Calculations on the reaction Ru(Me-amd)2(CO)2* → Ru(CH3NC(CH3)NCH2)(Me-amd)(CO)2* + H* on Ru(0001) precovered with 7.5 O per nm² (1.59 nm² cell, Me-amd: N,N'-dimethylacetamidinate) with rev-vdW-DF2 yield a C-H separation at the saddle point for the dissociating bond of 1.52 angstrom, a ν_imag of the transition state (magnitude, slab frozen) of 880 cm^-1, a net QTAIM charge on the adsorbate in the transition state of -0.51 e and a zero-point energy contribution to the forward activation barrier of -0.13 eV.

Calculations on an ordered monolayer of the silanetriol C6H8O3Si (O-H* + R-Si(OH)3 → O-Si(OH)2R* + H2O, R = phenyl) on hydroxylated monoclinic ZrO2(-111), with 4.5 bridging OH per nm² (2.25 molecules per nm², 1 per cell) with BEEF-vdW on rev-vdW-DF2 geometries (remark: not checked against measurements; the silanes aren't cross-linked; protons moved, so the layer isn't quite the equation's product; includes a rearrangement of the surface) yield a ΔE_rxn per molecule (vs uncoated surface + gas, negative if favourable) of -1.32 eV.

Calculations on a free-standing (211) film of 5 cation layers cut from antipolar orthorhombic (Pbca) Hf0.5Zr0.5O2 (indexed on a 10.0 × 5.2 × 5.1 Å cell, Hf and Zr in alternate planes, with 3 HF taken up on each face per 90 Å² cell) with r²SCAN+rVV10 (remark: not checked against measurements; sensitive to the arrangement of H) yield a layer-averaged bond length for cation layer 1 (layer 1 at the face with the higher vacuum level) of 2.126 angstrom, a layer-averaged bond length for cation layer 2 (layer 1 at the face with the higher vacuum level) of 2.140 angstrom, a layer-averaged bond length for cation layer 3 (layer 1 at the face with the higher vacuum level) of 2.141 angstrom, a layer-averaged bond length for cation layer 4 (layer 1 at the face with the higher vacuum level) of 2.143 angstrom and a layer-averaged bond length for cation layer 5 (layer 1 at the face with the higher vacuum level) of 2.136 angstrom.

Calculations on a Mn dopant on a Ga site paired with a Ca dopant on a Ga site in α-gallium(III) nitride (charge 0, spin 3/2, about Cs symmetry, nucleus: Mn with 4 N at 1.77 to 1.93 Å, part of the defect and with the most spin) with DD-PBE0 on HSE06 geometries yield a Voronoi spin population of the atom of 2.920 electrons.

Calculations on an O atom (neighbours Ga at 1.87 Å (which has 4 O), In at 2.15 Å (5 O), In at 2.18 Å (6 O); 2.6 Å from the defect) at an O vacancy (charge +2; the missing O was bonded to 1 In and 2 Ga; nearest metals Ga at 2.2 Å, In at 2.3 Å, Ga at 2.4 Å, Ga at 3.4 Å and Zn at 3.5 Å) in amorphous indium gallium zinc oxide with an atomic ratio of In:Ga:Zn = 2:3:1 (1 eV smearing, energy calibration from the experimental ZnO peak position) with r²SCAN with a full core hole (remark: not checked against measurements; a learned potential made the glass) yield a peak absorption cross section at the oxygen K edge (1st peak out of 2) of 1.42 Mb and an O K-edge XAS intensity at the top of peak 2 of 2 (as a cross section) of 0.83 Mb.

With transition-state theory on RPBE with r²SCAN+rVV10's prefactor, we obtain for a platinum adatom on tungsten (100) (remark: the same calculation in r2SCAN+rVV10 missed its lab check on barriers; the prefactor is assumed, and may be tenfold off) an exchange frequency per pathway with a surface atom at 25 °C of 5.6e-10 s⁻¹, an exchange frequency per pathway with a surface atom at 100 °C of 1.1e-05 s⁻¹, an exchange frequency per pathway with a surface atom at 250 °C of 0.93 s⁻¹ and an exchange frequency per pathway with a surface atom at 400 °C of 490 s⁻¹.

Calculations on an O atom (bonded to 3 In and 1 Zn; 2.78 Å from the defect) at an O vacancy (charge +2; the missing O was bonded to 3 In and 1 Zn; nearest metals In at 2.3 Å, Zn at 2.4 Å, In at 2.7 Å, In at 2.8 Å and In at 3.0 Å) in amorphous In-Zn oxide (In:Zn = 2:1) with LAK on r²SCAN geometries (remark: such values missed their lab check; a learned potential made the glass; includes a lasting rearrangement of the glass) yield a C_Q(¹⁷O) of 0.71 MHz.

With LAK + defect scattering theory, we obtain for a missing Ru atom paired with a C interstitial defect in Ru2Si (Pnma, orthorhombic) (vacancy on the 4c Ru site whose nearest neighbor is Si at 2.44 Å, in another hole beside the vacant site) (remark: not checked against measurements; less reliable, as a host atom has left its site) a Δρ0,avg/c in the dilute limit of 71.3 μΩ cm per at.%.

With HISS, we obtain for oxygen vacancy (V_O) close to the interface between amorphous La2O3 and amorphous SiO2 (a-La2O3 side, 2.9 Å from interface 2, site with 4 La nearest neighbors) (remark: one site in one model; includes a wider rearrangement of the stack; the carrier is trapped on other atoms nearby; not converged with the cell's size; a lower structure may be missing; the same calculation in HSE06 missed its lab check) an effective correlation energy U (negative for negative-U behavior), charge state +1 of 0.56 eV.

With r2SCAN, we obtain for W diffusion along the Σ17 (530)[001] symmetric tilt grain boundary in bcc Mo (remark: this method missed its lab check) an energy of substitutional W relative to the lowest-energy W configuration there of 0.00 eV, a relative energy of the substitutional W–vacancy pair on Mo sites, referenced to the most stable W state there of 1.37 eV and an energy of the W interstitial/interstitialcy relative to the lowest-energy W configuration there of 1.53 eV.

With RPBE//r²SCAN+rVV10, we obtain for the reaction Si-H* + SiH2Me2 → Si-SiHMe2* + H2 (ligand exchange on a hydrogen-ended surface) on Si(100)-(2×1), with one H on each dimer atom (1.18 nm² cell) (remark: not checked against measurements) a ΔE_ads of the pre-reaction complex (negative when bound) of 0.23 eV, an overall reaction energy ΔE (isolated reactants → isolated products) of 0.16 eV, a reaction energy ΔEr before product desorption, referenced to the separated reactants of 0.16 eV and an energy required to desorb the gaseous product of 0.01 eV.

Calculations on gaseous RuH2F (name: fluorodihydridoruthenium) with G0W0@ωB97X-D3(BJ)//ωB97X-D3(BJ) (remark: not checked against measurements; a species has a lower, rearranged form) yield an EB of occupied level 7 (numbered from the HOMO, degenerate levels grouped) of 12.2 eV, an EB of occupied level 8 (numbered from the HOMO, degenerate levels grouped) of 12.7 eV, an EB of occupied level 9 (numbered from the HOMO, degenerate levels grouped) of 14.0 eV, an EB of occupied level 10 (numbered from the HOMO, degenerate levels grouped) of 14.5 eV, an EB of occupied level 11 (numbered from the HOMO, degenerate levels grouped) of 15.1 eV and an EB of occupied level 12 (numbered from the HOMO, degenerate levels grouped) of 34.9 eV.